Computed values

compound	system	theory	remark	result
bare copper(111)	reaction RuCp2 → C10H9Ru* + H* (by C-H scission; RuCp2 = bis(cyclopentadienyl)ruthenium) at a full inhibitor layer of ethanol (bound by EtOH → C2H5O* + ½ H2; 4.7 per nm²), 1.48 nm² supercell	rev-vdW-DF2//r²SCAN+rVV10	not checked against measurements; the inhibitors move aside, over an unknown barrier	energy change of reaction from isolated reactants to adsorbed products 0.88 eV
the reaction cyclo[C(CHC)CCCHCHCH]* → cyclo[C(CC)CCCHCHCH]* + H* on Mo(321)	-	RPBE//rev-vdW-DF2	not checked against measurements	reaction energy with each species adsorbed separately -0.18 eV
(101)-oriented alpha-cristobalite SiO2 with a silanol number of 4.9 OH/nm2 (all single silanols)	reaction O-SiH2I* + H → O-SiH2* + HI (ligand's removal by a hydrogen atom; following O-H* + SiH2I2 → O-SiH2I* + HI; the grafted Si is bonded to one O of the surface), 1.63 nm² supercell	HSE06-D3(BJ)//r²SCAN+rVV10 with a ωB97M-V cluster correction	not checked against measurements	reaction energy from separated reactants to separated products 0.48 eV
COOH* → CO* + OH* on Rh(211)	-	optB88-vdW//rev-vdW-DF2	not checked against measurements	reaction energy with each species adsorbed separately -0.99 eV
the reaction Al(CH3CH(CH2)CH3)F* → Al(CH3CH(CH2)CH3)* + F* on Al/Rh-terminated RhAl(110)	-	r²SCAN+rVV10//rev-vdW-DF2	this method puts whole depositions too far uphill	reaction energy with each species adsorbed separately 0.70 eV
the reaction SiCl2I* → SiCl2* + I* on Si-terminated IrSi(011) (axes b < a < c)	-	rev-vdW-DF2	not checked against measurements	reaction energy with each species adsorbed separately -0.63 eV
Si(001)-(2×1) with no spectator adsorbates around the reaction site	reaction Cl* + H* → HCl(g) (recombinative desorption) at the two atoms of one dimer (Si-Cl and C-H), 2.36 nm² surface cell	r²SCAN+rVV10	not checked against measurements	energy change of reaction, final state = separated products 3.15 eV; reaction energy to the adsorbed products, before desorption 2.89 eV; desorption energy E_des (gaseous product) 0.25 eV
CH3NH2(ads) → CH3(ads) + NH2(ads) on mixed-terminated (Co/Si) CoSi2(110)	-	RPBE//rev-vdW-DF2	not checked against measurements	reaction energy with each species adsorbed separately -0.53 eV
the reaction CH2NC* → CH2* + CN* on W(110)	-	rev-vdW-DF2	not checked against measurements	reaction energy with each species adsorbed separately -1.42 eV
dissociation of adsorbed SiCl2I into SiCl2* and I* on Si-terminated t-MoSi2(112) (tetragonal)	-	optB88-vdW//rev-vdW-DF2	not checked against measurements	reaction energy with each species adsorbed separately -0.34 eV
process Hf(NH)I3(a) → Hf(HI)NI2(a) at the Hf/N-terminated HfN(100) surface	-	optB88-vdW//rev-vdW-DF2	this method puts whole depositions too far uphill; the program warned about an electronic state	reaction energy with each species adsorbed separately 3.04 eV
ScSi(010) surface reaction cyclo[C(CH2)CHCHCHCH](ad) → cyclo[C(CH2)CCHCHCH](ad) + H(ad) (Sc/Si-terminated, axis convention c < a < b)	-	optB88-vdW//rev-vdW-DF2	not checked against measurements	reaction energy with each species adsorbed separately 0.49 eV
elementary step SiHF3* + * → SiHF2* + F* on Ir(111)	-	rev-vdW-DF2	not checked against measurements	reaction energy with each species adsorbed separately 0.64 eV
Br-covered NiAl(110) (1.1 Br/nm² on the terrace)	etch step *NiBr + *Br → NiBr2(g) (the Ni is an adatom, and takes Br from the terrace), 0.92 nm² surface cell	RPBE//r²SCAN+rVV10	not checked against measurements	reaction energy to the adsorbed products, before desorption -0.09 eV; reaction energy to the adsorbed product in its most stable configuration found -0.19 eV
dissociation of adsorbed SiCl3OC(CH3)(CHC(CH3)(O)) into adsorbed SiCl2OC(CH3)(CHC(CH3)(O)) and an adsorbed Cl atom on the Si-terminated (111) surface of NiSi2	-	r²SCAN+rVV10//rev-vdW-DF2	not checked against measurements; a lower, chelated state may have been missed	reaction energy with each species adsorbed separately -1.09 eV
amorphous SiOₓ with x = 1.75 (modelled as Si40O70)	reaction Si-Si + HF → Si-F + H-Si of one molecule with one Si-Si bond, mean over 3 typical bonds	r²SCAN on r²SCAN+rVV10 geometries	the same calculation in r2SCAN+rVV10 missed its lab check on reaction energies; the glass is a bond-switching model; many such bonds gave no path	ΔE_rxn (vs. free molecule + empty glass, negative = favourable) -0.81 eV
Ge(001)-(2×1) with no spectator adsorbates around the reaction site	reaction SiH2Cl* → SiH2* + Cl* (decomposition of an adsorbed fragment; the group's Cl moves to a surface Ge atom that is bonded to its site, and its Si atom bonds to a surface Ge atom that is bonded to its site) at neighbouring atoms of two dimers in one row (Ge-SiH2Cl and Ge-Cl), 2.56 nm² surface cell	RPBE//r²SCAN+rVV10	not checked against measurements	reaction energy 0.43 eV; reaction energy into the product at the optimal site identified 0.12 eV
amorphous HfO2 with 6.7 OH per nm²	reaction O-H* + HfCp(NMe2)3 → O-Hf(C5H5)(NMe2)2* + HNMe2 (HfCp(NMe2)3 = (cyclopentadienyl)tris(dimethylamido)hafnium) at a full inhibitor layer of bis(dimethylamino)dimethylsilane (bound by SiMe2(NMe2)2 + H* → SiC4H12N* + C2H7N; 1.7 per nm²), 1.19 nm² cell	ωB97M-V//r²SCAN+rVV10	not checked against measurements; a product has no bond to the surface, and might desorb; a surface atom is drawn up, over an unknown barrier; one patch of a glass that a learned potential made	energy change of reaction from isolated reactants to adsorbed products -0.28 eV; reaction energy from the separated reactants to the separated products 0.15 eV
a-TiO2 with a surface OH coverage of 4.1 per nm²	reaction O-[C4H12NSi]* + MoCl5 → O-MoCl4* + [C4H12NSi]Cl* at a full inhibitor layer of bis(dimethylamino)dimethylsilane (bound by SiMe2(NMe2)2 + H* → SiC4H12N* + C2H7N; 2.0 per nm²), less one molecule per cell,, 1.46 nm² supercell	r²SCAN+rVV10	not checked against measurements; one patch of a glass that a learned potential made	energy change of reaction from isolated reactants to adsorbed products -0.90 eV
amorphous Si3N4 surface with 4.3 NH2 nm⁻² and 4.3 NH nm⁻²	reaction AlH3(NMe3) → AlH3* + NMe3 (AlH3(NMe3) = trihydrido(trimethylamine)aluminium), 1.16 nm² supercell	ωB97M-V//r²SCAN+rVV10	not checked against measurements; its edge-sharing tetrahedra may be unusually reactive; one patch of a glass that a learned potential made; the slab has a lower form	energy change of reaction from isolated reactants to adsorbed products -0.96 eV; reaction energy from the separated reactants to the separated products -0.31 eV; desorption energy E_des of the gas-phase product 0.65 eV
the reaction CH2CCHCCH* → CH2CCHC* + CH* on Ni/Si-terminated NiSi(010) (axes b < a < c)	-	optB88-vdW//rev-vdW-DF2	not checked against measurements	reaction energy with each species adsorbed separately 0.13 eV
cleavage of iodine from surface-bound SiBr3I, with SiBr3 and I both staying adsorbed, on Mo3Si(110) terminated by silicon	-	rev-vdW-DF2	not checked against measurements	reaction energy with each species adsorbed separately -1.64 eV
AlH2Cl* dissociation to AlHCl* + H* on the (110) face of the γ phase of TiAl, Al-terminated	-	r²SCAN+rVV10//rev-vdW-DF2	this method puts whole depositions too far uphill; a bond is so stretched that an adsorbate may be little more than its pieces; the slab's lower magnetic state isn't used	reaction energy with each species adsorbed separately -0.32 eV
wurtzite-type CoO(0001) surface with a bridging OH coverage of 5.7 nm⁻² (model of the native oxide of Co)	reaction Ru(tmm)(CO)3 → Ru(tmm)(CO)2* + CO (Ru(tmm)(CO)3 = tricarbonyl(trimethylenemethane)ruthenium) at a full inhibitor layer of acetylacetone (enol) (bound by Hacac + OH* → C5H7O2* + H2O; 2.8 per nm²), 1.40 nm² supercell	rev-vdW-DF2//r²SCAN+rVV10	not checked against measurements; this method nearly closes the oxide's gap	energy change of reaction from isolated reactants to adsorbed products 1.55 eV; reaction energy from the separated reactants to the separated products 1.67 eV